Simulation summary

Calculations on a Cd atom occupying a Nb lattice site (Cd(Nb)) (site 3 of 3) in 4Ha-niobium diselenide (1 in 12) with BEEF-vdW yield a density of states within about 0.4 eV of the Fermi energy of 0.711 states/eV per atom.
With rVV10, we obtain for As substituting for S (site 2 of 4) in NbW3S4Te4 [Pm] (1 in 8) a density of states within about 0.4 eV of the Fermi energy of 0.484 states/eV per atom.
Calculations on Sn substituting for Zr in ZrSi2 [C2/c] (1 in 10) with PBEsol yield a density of states within about 0.4 eV of the Fermi energy of 0.259 states/eV per atom.
With PBEsol, we obtain for Sc3SnN2 [P63/mmc] a density of states within about 0.4 eV of the Fermi energy of 0.257 states/eV per atom.
Calculations on Mn₂PdNiSb₂ [R3m, no. 160] (under +2% of biaxial strain in the (0001) plane ({111} on the underlying cubic axes)) with LDA yield a density of states within about 0.4 eV of the Fermi energy of 0.331 states/eV per atom, a DOS spin polarization near E_F of 50.85 % and a largest local magnetic moment (spin contribution) of 3.643 μ_B.
Calculations on Ru₇CoAl₈ [Cmmm, no. 65] with HSE06 yield a density of states within about 0.4 eV of the Fermi energy of 0.546 states/eV per atom.
Calculations on Mg₁₄InBi [P-6m2, no. 187] with r2SCAN yield a density of states within about 0.4 eV of the Fermi energy of 0.386 states/eV per atom.
With HISS, we obtain for La₅Ru₂Zn [Fmmm, no. 69] a density of states within about 0.4 eV of the Fermi energy of 0.765 states/eV per atom.
Calculations on RuCoCu₂Al₆ [P3m1, no. 156] with r2SCAN yield a density of states within about 0.4 eV of the Fermi energy of 0.385 states/eV per atom.
Calculations on a Pd atom occupying a Pt lattice site (Pd(Pt)) (next to 4 Pt and 8 Ti) in Ti₅Pt₃ [Cmmm, no. 65] (1 in 12) with r2SCAN+rVV10 yield a density of states within about 0.4 eV of the Fermi energy of 1.151 states/eV per atom.
Calculations on Zn substituting for Cu in ZrCuGeAs [P4/nmm] (1 in 8) with r2SCAN+rVV10 yield a density of states within about 0.4 eV of the Fermi energy of 0.222 states/eV per atom.
With LDA, we obtain for Ca₂CuAgCoO₂S₂ [I-4m2, no. 119] a density of states within about 0.4 eV of the Fermi energy of 0.416 states/eV per atom and a DOS spin polarization near E_F of -74.86 %.
With PBEsol, we obtain for a neutral W vacancy (next to 4 Ta and 4 W) in TiTaW2 [F-43m] (32-atom cell) a density of states within about 0.4 eV of the Fermi energy of 1.016 states/eV per atom.
Calculations on a Fe atom occupying a Mn lattice site (Fe(Mn)) in Na₂MnSnO₄ [P2/m, no. 10] (1 in 4) with SOGGA yield a density of states within about 0.4 eV of the Fermi energy of 0.216 states/eV per atom, a DOS spin polarization near E_F of 10.59 %, a cell spin magnetic moment of 19.01 μ_B and a largest local magnetic moment (spin contribution) of 4.403 μ_B.
Calculations on Cu₂SiTe₄ [P-42m, no. 111] with r2SCAN+SOC yield a density of states within about 0.4 eV of the Fermi energy of 0.607 states/eV per atom.
With r2SCAN+SOC, we obtain for SrRu₂GeAs [I4mm, no. 107] a density of states within about 0.4 eV of the Fermi energy of 0.470 states/eV per atom.
Calculations on a neutral Sb monovacancy (V(Sb)) (site 3 of 5) in In₅Ga₂As₂Sb₅ [R3m, no. 160] (42-atom cell) with vdW-DF2 yield a density of states within about 0.4 eV of the Fermi energy of 0.132 states/eV per atom.
With HSE06, we obtain for a Sr atom occupying a La lattice site (Sr(La)) in LaCoIn₅ [P4/mmm, no. 123] (1 in 4) a density of states within about 0.4 eV of the Fermi energy of 0.320 states/eV per atom.
With PBEsol, we obtain for Cr3Co [Immm] a density of states within about 0.4 eV of the Fermi energy of 1.179 states/eV per atom, a DOS spin polarization near E_F of -2.22 % and a largest local magnetic moment (spin contribution) of 0.977 μ_B.
With r2SCAN+rVV10, we obtain for Ga substituting for Sb (6-fold site) in KV3Sb5 [P6/mmm] (1 in 15) a density of states within about 0.4 eV of the Fermi energy of 0.523 states/eV per atom.
Calculations on a neutral Ni monovacancy (V(Ni)) in Ru₂Ir₉Ni [P4/mmm, no. 123] (48-atom cell) with MS-PBEl yield a density of states within about 0.4 eV of the Fermi energy of 0.949 states/eV per atom.
With LDA, we obtain for a Cd atom occupying a Mg lattice site (Cd(Mg)) (next to 4 Au, 4 Ir and 6 Mg) in Mg₃IrAu₂ [P4/mmm, no. 123] (1 in 12) a density of states within about 0.4 eV of the Fermi energy of 0.301 states/eV per atom.
Calculations on a neutral Si-on-C antisite (site 2 of 3) in Si5C3 [P3m1] (32-atom cell) with HISS yield a density of states within about 0.4 eV of the Fermi energy of 0.096 states/eV per atom.
With HISS, we obtain for NbIr [Pmma, no. 51] a density of states within about 0.4 eV of the Fermi energy of 0.659 states/eV per atom.